Mn6Mo2W (Fmmm) | DFT (LDA) (remark: doubtful: it includes the strain energy of another functional's geometry) | energy of mixing from Mn2Mo and Mn2W in the I4/mmm structure -0.231 meV/atom